DFT results

- orthorhombic IrRuP (space group Pnma): GGA-PBEsol calculated density 13.32 g/cm³, electronic density of states at the Fermi level N(E_F) 0.80 per eV per atom
- tetragonal LiKO (space group P4/nmm): optB86b-vdW calculated density 2.64 g/cm³, E_hull (compound itself excluded from the hull) 7 meV/atom
- TlOCl (space group R-3m): r2SCAN+rVV10 calculated density 7.53 g/cm³, E_hull (compound itself excluded from the hull) -2 meV/atom, cohesive energy 3.06 eV atom⁻¹
- monoclinic YKSiS4 (space group P21): r²SCAN calculated density 2.72 g/cm³, E_hull (compound itself excluded from the hull) -56 meV/atom, cohesive energy 4.71 eV atom⁻¹